Al₄SeS₃ [Pm] by GW (G₀W₀@PBEsol) => calculated smallest direct gap 2.852 eV